Calculated properties

| Formula | Symmetry | System | Theory | Remark | Result |
|---|---|---|---|---|---|
| 4H-SiC | - | defect pair of P substituting for Si and Mg substituting for Si, 4H polytype, charge +1, C1 symmetry, atom: the defect's P, with 4 C as neighbours | r2SCAN | - | on-site IFC along the stiffest principal axis (rest of the lattice fixed) 35.8 eV/Å²; self-force constant along the middle principal axis with the rest of the lattice frozen 29.5 eV/Å²; on-site IFC (softest axis, other atoms fixed) 28.8 eV/Å² |
| hexagonal La$_{2}$O$_{3}$ | - | Fe substituting for La | DD-RSH-CAM | this method missed its lab check on levels | FWHM at room temperature of the luminescence from hole capture by a centre of charge -1 0.85 eV |
| zircon-type HfSiO$_{4}$ | - | defect pair of La substituting for Hf and La substituting for Hf, charge -1, spin 1/2, about C2h symmetry, nucleus: Si with 4 O at 1.60 to 1.61 Å, 1.61 Å from the atom with the most spin, mean of 2 alike | HSE06 | the isotropic part lacks core polarization | isotropic hyperfine constant a(²⁹Si) 14.9 MHz; ²⁹Si anisotropic HFCC A$_{aniso}$ (A∥ = A$_{iso}$ + 2A_aniso) -0.45 MHz |
| bare m-ZrO$_{2}$($\bar{1}$11) surface | - | C atom (bonded to H and 2 C, and to Zr of the surface; one of 3 alike) of intact adsorbed MgCp2, coverage = 0.75/nm2 | HSE06 ΔSCF on r²SCAN+rVV10 geometries | not checked against measurements; partly dissociated, with a bond stretched by over 18% | carbon 1s core-electron binding energy shift (ΔCEBE) relative to the C site bonded to H, 2 C and Mg in a free magnesocene molecule -1.01 eV |
| alpha-Al2O3 | R-3c | N on O's site next to Zr on Al's site, charge +1, spin 1/2, about C1 symmetry, nucleus: Zr with 5 O at 1.97 to 2.17 Å and 1 N at 2.18 Å, part of the defect, 2.18 Å from the atom with the most spin | r²SCAN on HSE06 geometries | the isotropic part lacks core polarization; in a test radical the isotropic part was over 25% off the all-electron value | ⁹¹Zr anisotropic hyperfine coupling constant b (A∥ = a + 2b) -12.0 MHz |
| F-adsorbed Ag(100) (θ = 0.8 F/nm², initially adsorbate-free surface) | - | periodic surface cell, 1.33 nm² in area | r²SCAN+rVV10 | - | mean Bader charge of added F bonded to 4 Ag -0.74 e; mean length of the F-Ag bonds formed by added F with Ag coordination number 4 2.416 angstrom |
| the gas-phase insertion IrCl3 + SiF2 → Ir(SiClF2)Cl2 | - | - | PW6B95-D3(BJ)//ωB97X-D3(BJ) | the same calculation in ωB97M-V missed its lab check on transition metals' reaction enthalpies; strong spin-orbit coupling is left out | heat of reaction ΔH at 298 K -312.5 kJ/mol |
| Si/Ce co-doped tetragonal Hf$_{0.5}$Zr$_{0.5}$O$_{2}$ (P42/nmc) with 3.12% Si and 3.12% Ce on the cation sites | - | fully relaxed, single Hf$_{15}$Zr$_{15}$SiCeO$_{64}$ SQS | r²SCAN+rVV10 | not checked against measurements; the tetragonal cell is distorted, and is tetragonal only on average | mean high-frequency relative permittivity 4.92 |
| intermediate in the gas-phase protonolysis reaction RhF$_{6}$ + HCl → RhClF$_{5}$ + HF | - | quartet, whose only reacting bonds are the old Rh-F and the new H-F | ωB97X-D3(BJ) | - | H–F separation for the bond created by the reaction 0.99 angstrom; Mayer bond order (MBO) of the H–F bond created during the reaction 0.76 |
| β-phase Si$_{3}$N$_{4}$ (0001) surface with areal densities of 6.0 NH$_{2}$/nm² and 6.0 NH/nm² | - | band of the Si-N stretch of NH2 bonded to Si (mixed with the antisymmetric Si-N stretch of NH bonded to two Si; 3 modes per cell) at the reacting site after the step N-H* + N-Hf(NH2)3* → (N)2Hf(NH2)2* + NH3 (earlier: HfCl4 binds at N-H and loses Cl as HCl, then NH3 replaces the grafted group's Cl with NH2, releasing HCl (three times)), computational cell 1.5 nm² in area | rev-vdW-DF2 | such values missed their lab check in r2SCAN+rVV10; the product may have lower forms; less sure, as it couples to atoms that were held | harmonic vibrational frequency (intensity-weighted average) 830 cm⁻¹ |
| interstitial O near the interface of Si4O5N2 on Si(001) | - | 2.3 Å into the Si from interface 1, bonded to 2 Si at charge 0 | HSE06 | one site in one model | net spin magnetic moment in charge state 0 0.00 μB; closest-neighbor bond length of the O atom, to Si, charge state 0 1.627 angstrom; intrinsic atomic orbital charge, O atom, q = 0 -0.90 e |
| oxygen vacancy close to the interface between amorphous SiO$_{2}$ and ($\bar{2}$01) β-Ga$_{2}$O$_{3}$ | - | 5.1 Å into the amorphous SiO2 from interface 1, total charge 0, reaction: Si-Si + H2 → Si-H + H-Si | RPBE + transition-state theory with a kT/h prefactor | one path at one site in one model; the reactants have a lower arrangement; not checked against measurements | log10(k$_{forward}$ [s⁻¹]), ZPE included, at 125 °C -7.4; log10(k$_{forward}$ [s⁻¹]), ZPE included, at 400 °C 1.2 |
| the reaction Al(C2H5)2Cl* → Al(C2H5)Cl* + C2H5* on Al/Cu-terminated θ-CuAl2(101) | - | - | RPBE//rev-vdW-DF2 | this method puts whole depositions too far uphill | reaction energy at infinite separation of the adsorbed species -0.07 eV |
| H$_{3}$PO$_{4}$-facilitated water attack on cluster-modeled SiCN (SiF$_{3}$-NHCH$_{3}$) with Si-N bond rupture in an aqueous medium | - | 3 additional explicit water molecules, 1 M etchant, associative mechanism | r²SCAN-D4/SMD//B3LYP-D4 | this method missed its lab check | free energy of the fourth transition state (Si–O bond breaking with hydrogen transfer) with respect to the isolated reactants at 25 °C -19.7 kJ/mol; Gibbs free energy of the fourth intermediate (adduct) relative to the separated reactants at 25 °C -57.7 kJ/mol; free energy of TS5 (Si-N bond breaking) at 25 °C with respect to the separated reactants -13.7 kJ/mol; Gibbs free energy of the product complex relative to the separated reactants at 25 °C -79.5 kJ/mol |
| amorphous InGaZnO4 of low density (4.75 g/cm³) | - | O atom (neighbours Ga at 1.82 Å (which has 4 O), Ga at 1.88 Å (4 O), In at 2.22 Å (4 O); 4.44 Å from the defect) at interstitial H (charge 0; as a hydroxyl; nearest metals Ga at 2.4 Å, Zn at 2.6 Å, In at 2.7 Å, Ga at 3.2 Å and Zn at 3.2 Å) | HSE06 on r²SCAN geometries | a learned potential made the glass; it may ionize in a larger cell | s-orbital spin population in the atom's PAW sphere 0.009 electrons; p-orbital spin population in the atom's PAW sphere 0.030 electrons |
| reaction Rh(CH2CHCH2)(CO)2* → Rh(CO)2* + CH2CHCH2* on Si-terminated MnP-type RhSi(011) (axes b < a < c) precovered with 7.6 CH3 per nm² | - | slab area 1.58 × 10⁻¹⁴ cm² per cell | harmonic transition-state theory on rev-vdW-DF2 | this method missed its lab check on clean surfaces' barriers; the layer rearranges into a higher form than its reference, and a lower one may exist; the saddle has no imaginary mode on a rigid slab; the search may have missed a lower arrangement of the layer; may be too fast, as any rise to the separated fragments isn't counted | log10 k$_{f}$(200 °C) in s⁻¹ 10.3; log10 k$_{f}$(300 °C) in s⁻¹ 10.9; log10 k$_{f}$(400 °C) in s⁻¹ 11.3 |
| amorphous indium zinc oxide with an atomic In:Zn ratio of 1:5 | - | O atom (bonded to 4 Zn; 2.23 Å from the defect) at an O vacancy holding one H (charge +1; as H on metal; the missing O was bonded to 4 Zn; nearest metals Zn at 1.9 Å, Zn at 2.0 Å, Zn at 2.1 Å, Zn at 3.1 Å and Zn at 3.1 Å) | LAK on r²SCAN geometries | such values missed their lab check; a learned potential made the glass | NQCC C_Q for ¹⁷O -1.88 MHz |
| the gas-phase reaction Ni(CO)3(NCMe) → Ni(CO)2(NCMe) + CO | - | NCMe: acetonitrile | ωB97M-V//PBE0-D3(BJ) | this method missed its lab check; unsure, as CCSD(T) disagrees | free energy change ΔG for the reaction at 500 K, 1 bar 10 kJ/mol; free energy change ΔG for the reaction at 700 K, 1 bar -23 kJ/mol |
| the reaction SiH3N(CH3)2* → SiH2N(CH3)2* + H* on Si-terminated NiSi2(111) precovered with 1.7 PF3 per nm² | - | 1.15 nm² cell | harmonic transition-state theory on r²SCAN+rVV10//rev-vdW-DF2 | the same calculation in rev-vdW-DF2 missed its lab check on clean surfaces' barriers; an adsorbed state may be short-lived; the barrier may be too high, as the path starts above the reactants' lowest state; the saddle has no imaginary mode on a rigid slab; may be too fast, as any rise to the separated fragments isn't counted | log10 k$_{f}$(200 °C) in s⁻¹ 8.8; log10 k$_{f}$(300 °C) in s⁻¹ 9.4; log10 k$_{f}$(400 °C) in s⁻¹ 9.8 |
| a Si dangling bond (backed by three O) near the interface of SiO2 on Si(001) (model 4) | - | 3.3 Å into the amorphous SiO2 from interface 1, total charge 0, reaction: Si• + H2O → Si-OH + H | HSE06 | one path at one site in one model; the bonds that change differ from those named; a higher saddle may be missing; only one step of a longer route, starting from an intermediate; not checked against measurements | E$_{TS}$ − E$_{FS}$ 0.75 eV |
| substitutional beryllium on an tantalum site in a-Ta$_{4}$N$_{5}$ | - | average over sites | RPBE on r²SCAN geometries | not checked against measurements; a learned potential made the glass; some hops differ from the host atom's; only 1 site gave a value; sites were chosen for an easy hop of the host's atom | defect-pair binding energy with a neighbouring V_Ta (positive: attractive, negative: repulsive) 0.08 eV |
| unsupported 6-cation-layer ZrO$_{2}$ ($\bar{1}$11) slab cleaved from the monoclinic P21/c phase | - | bare 2×1 supercell of 89 Å² with 1 Si substituting for Zr, dopants at mid-film | LDA on r²SCAN+rVV10 geometries | not checked against measurements | Si dopant formation energy with α-cristobalite as the source and m-ZrO$_{2}$ as the sink 2.080 eV per Si; unsigned change in vacuum-level step relative to the undoped film 0.17 eV |
| diamond cubic Si | Fd-3m | Se on Si's site next to interstitial Ni, net spin 0 μB at charge +2 and 1 μB at charge +1 | DD-r²SCAN + one-dimensional multiphonon theory with HSE06 coupling | such values missed their lab check badly, and real capture can be far faster | direct multiphonon-emission cross section for valence-band hole capture at room temperature, q = +1 1.5e-24 cm² |
| reaction Ru(Me-amd)2(CO)2* → Ru(Me-amd)2(CO)* + CO* on Ru(0001) precovered with 15.7 Zn per nm² | - | 1.59 nm² cell, Me-amd: N,N'-dimethylacetamidinate | harmonic transition-state theory on RPBE//rev-vdW-DF2 | may be too fast, as any rise to the separated fragments isn't counted | log10 of the reaction probability per gas-surface collision at 300 °C -35.5 |